Simulation summary

- a free-standing (-111) film of 6 cation layers cut from monoclinic (P21/c) ZrO2, bare, doped with 1 Be for Zr and 1 O vacancy per 44 Å² cell, dopants in the outermost cation layer: r2SCAN+rVV10 (remark: not checked against measurements; the k-mesh can miss a band edge) ionization energy of the surface near the dopants 7.03 eV, ionization energy (IE) on the side opposite the dopants 6.77 eV, E_EA at the dopant-side face 3.20 eV, electron affinity E_ea of the film face away from the dopants 2.94 eV, computed band gap (counting any surface states) 3.83 eV
- m-ZrO2 (-111) slab in vacuum (P21/c, 6 cation layers), with 2 H2O taken up on each face, doped with 1 Al for Zr and 1 interstitial H per 44 Å² cell, dopants in the second cation layer: r2SCAN+rVV10 (remark: not checked against measurements; sensitive to the arrangement of H; the k-mesh can miss a band edge) ionization energy of the surface near the dopants 6.52 eV, ionization energy (IE) on the side opposite the dopants 6.64 eV, E_EA at the dopant-side face 2.31 eV, electron affinity E_ea of the film face away from the dopants 2.43 eV, computed band gap (counting any surface states) 4.21 eV
- a free-standing (111) film of 6 cation layers cut from monoclinic (P21/c) HfO2, bare, doped with 2 Gd for Hf and 1 O vacancy per 49 Å² cell, dopants in the second cation layer: r2SCAN+rVV10 (remark: not checked against measurements; the k-mesh can miss a band edge; 4f levels left out) ionization energy of the surface near the dopants 6.35 eV, ionization energy (IE) on the side opposite the dopants 7.18 eV, E_EA at the dopant-side face 2.55 eV, electron affinity E_ea of the film face away from the dopants 3.38 eV, computed band gap (counting any surface states) 3.80 eV
- m-Hf0.5Zr0.5O2 (-111) slab in vacuum (P21/c, 6 cation layers), Hf and Zr in alternate planes, bare, doped with 1 Ta for Hf and 1 N for O per 44 Å² cell, dopants in the middle layers: r2SCAN+rVV10 (remark: not checked against measurements; the k-mesh can miss a band edge) ionization energy (IE) on the side with the higher vacuum energy 6.87 eV, ionisation energy on the lower-vacuum-level side 6.71 eV, χ (face with higher E_vac) 3.12 eV, χ (surface with lower E_vac) 2.96 eV, computed band gap (counting any surface states) 3.76 eV